First-principles data

- ScYN₂ (R3m), on the lattice of ScInN2: DFT (PBEsol) calculated energy band gap 2.11 eV
- hexagonal trilithium phosphide (P6₃/mmc), +2% biaxial strain in the (11-20) plane, other dimensions held: r2SCAN meta-GGA calculated min. direct gap 2.509 eV
- ordered Mg₀.₅Zn₀.₅O (P3m1): DFT-LDA volume 11.3 A^3/atom
- InGaAsP₃ (P3m1): DFT (PBEsol) density of states within about 0.2 eV of the Fermi energy 0.139 states/eV per atom
- YAlN₂ (P3m1): DFT (PBEsol) θ_D^el 439.4 K
- zincblende aluminium arsenide: DFT (PBEsol) Hill shear modulus 39.75 GPa, VRH-averaged elastic modulus E 100.7 GPa, elastic modulus C11 107.7 GPa, elastic modulus C12 54.16 GPa, elastic modulus C44 51.79 GPa; vs experimental value: shear modulus 42.4 GPa, Young's modulus 116 GPa, C11 119.9 GPa (zincblende), C12 57.5 GPa (zincblende), C44 59.9 GPa (zinc blende, 77 K)
- rock-salt BaSe (Fm-3m): DFT (PBE) ν (Hill average) 0.254, v_L (polycrystal) 3.642 km/s, polycrystalline transverse sound velocity 2.092 km/s, θ_D^el 207.5 K
- B2 CuPd (Pm-3m): DFT (PBE) bulk modulus 154 GPa